Calculated properties

Within r2SCAN meta-GGA, MoGaAl$_{4}$ [Cmc2$_{1}$] is found to have a ⟨q$_{Bader}$⟩(Mo) of -1.46 e, a ⟨q$_{Bader}$⟩(Ga) of -0.81 e and a ⟨q$_{Bader}$⟩(Al) of 0.57 e.

Within r2SCAN meta-GGA, Sr$_{2}$Au$_{4}$Zn$_{3}$Al [P-4m2] is found to have a ⟨q$_{Bader}$⟩(Sr) of 1.45 e, a ⟨q$_{Bader}$⟩(Au) of -1.31 e, a ⟨q$_{Bader}$⟩(Zn) of 0.29 e and a ⟨q$_{Bader}$⟩(Al) of 1.46 e.

Mg$_{3}$Zn$_{8}$Sn [P3m1] was studied in r2SCAN meta-GGA, where its ⟨q$_{Bader}$⟩(Mg) equals 1.56 e, its ⟨q$_{Bader}$⟩(Zn) equals -0.55 e and its ⟨q$_{Bader}$⟩(Sn) equals -0.31 e.

Within r²SCAN+rVV10, CsHg$_{2}$Br$_{5}$ [P2$_{1}$/m] is found to have a ⟨q$_{Bader}$⟩(Cs) of 0.87 e, a ⟨q$_{Bader}$⟩(Hg) of 0.70 e and a ⟨q$_{Bader}$⟩(Br) of -0.45 e.

Within r²SCAN+U, Tl2UBr2Cl4 [C2/m] is found to have a ⟨q$_{Bader}$⟩(Tl) of 0.78 e, a ⟨q$_{Bader}$⟩(U) of 2.37 e, a ⟨q$_{Bader}$⟩(Br) of -0.64 e and a ⟨q$_{Bader}$⟩(Cl) of -0.66 e.

LiBa3US6 [R-3c] was studied in r²SCAN+rVV10, where its ⟨q$_{Bader}$⟩(Li) equals 0.92 e, its ⟨q$_{Bader}$⟩(Ba) equals 1.49 e, its ⟨q$_{Bader}$⟩(U) equals 2.12 e and its ⟨q$_{Bader}$⟩(S) equals -1.25 e.

MoFeSi [F-43m] was studied in r2SCAN meta-GGA, where its ⟨q$_{Bader}$⟩(Mo) equals 0.76 e, its ⟨q$_{Bader}$⟩(Fe) equals -0.65 e and its ⟨q$_{Bader}$⟩(Si) equals -0.11 e.

Ca2ZnP2 [Cmc21] was studied in r2SCAN meta-GGA, where its ⟨q$_{Bader}$⟩(Ca) equals 1.43 e, its ⟨q$_{Bader}$⟩(Zn) equals 0.44 e and its ⟨q$_{Bader}$⟩(P) equals -1.65 e.

Within r2SCAN meta-GGA, SrNiGa2 [Cmcm] is found to have a ⟨q$_{Bader}$⟩(Sr) of 1.33 e, a ⟨q$_{Bader}$⟩(Ni) of -0.72 e and a ⟨q$_{Bader}$⟩(Ga) of -0.31 e.

Mg3PtAl3Sn2 [P-62m] was studied in r2SCAN meta-GGA, where its ⟨q$_{Bader}$⟩(Mg) equals 1.58 e, its ⟨q$_{Bader}$⟩(Pt) equals -4.48 e, its ⟨q$_{Bader}$⟩(Al) equals 1.44 e and its ⟨q$_{Bader}$⟩(Sn) equals -2.29 e.

Within r²SCAN+U+rVV10, Na2InVBr6 [P1] is found to have a ⟨q$_{Bader}$⟩(Na) of 0.87 e, a ⟨q$_{Bader}$⟩(In) of 0.78 e, a ⟨q$_{Bader}$⟩(V) of 1.63 e and a ⟨q$_{Bader}$⟩(Br) of -0.69 e.

AlPO4 [P-1] was studied in r2SCAN meta-GGA, where its ⟨q$_{Bader}$⟩(Al) equals 2.60 e, its ⟨q$_{Bader}$⟩(P) equals 3.95 e and its ⟨q$_{Bader}$⟩(O) equals -1.64 e.

MoCo$_{3}$Ga$_{2}$ [P4/mmm] was studied in r2SCAN meta-GGA, where its ⟨q$_{Bader}$⟩(Mo) equals 0.45 e, its ⟨q$_{Bader}$⟩(Co) equals -0.33 e and its ⟨q$_{Bader}$⟩(Ga) equals 0.27 e.

Within r²SCAN+rVV10, FrYbTe2 [R-3m] is found to have a ⟨q$_{Bader}$⟩(Fr) of 0.75 e, a ⟨q$_{Bader}$⟩(Yb) of 1.65 e and a ⟨q$_{Bader}$⟩(Te) of -1.20 e.

Within r²SCAN+rVV10, Cs2KTaPo4 [I-42m] is found to have a ⟨q$_{Bader}$⟩(Cs) of 0.74 e, a ⟨q$_{Bader}$⟩(K) of 0.80 e, a ⟨q$_{Bader}$⟩(Ta) of 1.31 e and a ⟨q$_{Bader}$⟩(Po) of -0.90 e.

Within r2SCAN meta-GGA, Na2LiMgH5 [Cmc21] is found to have a ⟨q$_{Bader}$⟩(Na) of 0.84 e, a ⟨q$_{Bader}$⟩(Li) of 0.88 e, a ⟨q$_{Bader}$⟩(Mg) of 1.65 e and a ⟨q$_{Bader}$⟩(H) of -0.84 e.

MnFeRh$_{14}$ [P4/mmm] was studied in r2SCAN meta-GGA, where its ⟨q$_{Bader}$⟩(Mn) equals 0.90 e, its ⟨q$_{Bader}$⟩(Fe) equals 0.77 e and its ⟨q$_{Bader}$⟩(Rh) equals -0.12 e.

Within r²SCAN+rVV10, La$_{3}$SnTe$_{2}$ [C2/c] is found to have a ⟨q$_{Bader}$⟩(La) of 1.53 e, a ⟨q$_{Bader}$⟩(Sn) of -1.80 e and a ⟨q$_{Bader}$⟩(Te) of -1.39 e.

Within r2SCAN meta-GGA, MnNi$_{14}$Ir [Amm2] is found to have a ⟨q$_{Bader}$⟩(Mn) of 0.75 e, a ⟨q$_{Bader}$⟩(Ni) of 0.00 e and a ⟨q$_{Bader}$⟩(Ir) of -0.73 e.

Within r2SCAN meta-GGA, Ca8Pt2Au [Cm] is found to have a ⟨q$_{Bader}$⟩(Ca) of 1.13 e, a ⟨q$_{Bader}$⟩(Pt) of -3.24 e and a ⟨q$_{Bader}$⟩(Au) of -2.58 e.

Within r²SCAN+rVV10, cubic cesium calcium chloride is found to have a ⟨q$_{Bader}$⟩(Cs) of 0.88 e, a ⟨q$_{Bader}$⟩(Ca) of 1.59 e and a ⟨q$_{Bader}$⟩(Cl) of -0.82 e.

CeAgAl3 [I4mm] was studied in r2SCAN meta-GGA, where its ⟨q$_{Bader}$⟩(Ce) equals 1.39 e, its ⟨q$_{Bader}$⟩(Ag) equals -2.29 e and its ⟨q$_{Bader}$⟩(Al) equals 0.30 e.

Ba$_{2}$Pd$_{2}$Al [C2/c] was studied in r2SCAN meta-GGA, where its ⟨q$_{Bader}$⟩(Ba) equals 1.13 e, its ⟨q$_{Bader}$⟩(Pd) equals -1.50 e and its ⟨q$_{Bader}$⟩(Al) equals 0.75 e.

Within r2SCAN meta-GGA, Rb$_{4}$PbO$_{3}$ [Pbca] is found to have a ⟨q$_{Bader}$⟩(Rb) of 0.79 e, a ⟨q$_{Bader}$⟩(Pb) of 0.89 e and a ⟨q$_{Bader}$⟩(O) of -1.36 e.